Calculated properties

amorphous SiO2 surface with OH at an areal density of 4.1 nm⁻², C atom (in a molecule with no bond to the surface; bonded to H, 2 C and Ru; one of 5 alike) of intact adsorbed (2,4-dimethylpentadienyl)(ethylcyclopentadienyl)ruthenium, areal coverage of 0.69 per square nanometer / r2SCAN ΔSCF on r2SCAN+rVV10 geometries (remark: its lab check passed, but had no case like this; one small patch, and a learned potential made the glass; the surface is metastable, as it has a lower form) / C 1s binding energy (referenced to the vacuum level of the adsorbate-free surface, calibrated to one measured line): 289.90 eV
bare Ru(0001), C atom (bonded to 3 H and C) of intact adsorbed acetic acid, coverage 0.99 per nm² / RPBE ΔSCF on r2SCAN+rVV10 geometries (remark: the hole is probably overscreened in this small cell; a charge-transfer final state, so the main line may lie higher) / C 1s BE (vs. E_F, one-point calibration to experiment): 285.91 eV
hydroxylated monoclinic HfO2(-111), with 2.3 terminal OH and 2.3 bridging OH per nm², C atom (in C3H7Cl2Si; bonded to 3 H and C) of the adsorbed product of the step O-H* + Si(nPr)Cl3 → O-Si(nPr)Cl2* + HCl, coverage 0.76 per nm² / HSE06 ΔSCF on r2SCAN+rVV10 geometries (remark: its lab check passed, but had no case like this; the product may have lower forms) / C 1s binding energy (referenced to the vacuum level of the adsorbate-free surface, calibrated to one measured line): 289.47 eV